formula; space group; system; functional; remark; result
Bi replacing Pb at the 180° (100) DW in tetragonal-phase PbTiO3; -; with a and b clamped to SrTiO3, charge +1, defect at (0, 0, 0) of the non-polar parent's cell, one defect per 65 Å² of wall; PBEsol on r2SCAN+rVV10 geometries; "not checked against measurements; uncorrected for its images' field, which can attract the wall"; "binding energy to the wall (positive if they attract) 0.009 eV; size of its energy difference between the two domains 0.001 eV"
Si3N4 on (111) silicon; -; "Si atom (bonded to 4 N at 1.67 to 1.86 Å; 1.7 Å from the defect's centre; 1.5 Å into the amorphous Si3N4 from the interface) at an N dangling bond (backed by two Si) (charge 0; spin moment 1 μB; 0.8 Å into the amorphous Si3N4 from the interface) in a stack"; PBEsol ΔSCF on HSE06 geometries; "atoms' shifts narrowly missed their lab check; one small model of the interface; not converged with the cell's size; includes a move of the unpaired electrons, which photoemission may not show; the frozen core made Si's shifts 12% too large in test molecules; includes this model's interface dipole"; final-state (screening) part of the Si 2p shift (relative to the mean line inside the Si without the defect) 0.81 eV
unsupported 8-cation-layer (101) slab cleaved from ferroelectric o-ZrO2 (Pca21); -; polar axis c, at -3% biaxial strain, with 1 × (OH⁻ added on the positive face and H⁺ added on the negative face) per 35 Å² cell; r2SCAN+rVV10; not checked against measurements; "mean bond length in cation layer 7 (counted from the polarization's positive face) 2.115 Å; mean bond length in cation layer 8 (counted from the polarization's positive face) 2.068 Å"
titanium monosilicide; Pnma, orthorhombic; anti-site disordering, long-range order parameter 0.50, where 1 is ordered and 0 random, atoms at rest, averaged over directions; PBEsol + Kubo-Greenwood; "not checked against measurements; run without spin, though such a defect may be magnetic; the lattice partly rebuilt itself on relaxing; a cell changed shape, which a film might not allow"; residual resistivity 187 μΩ cm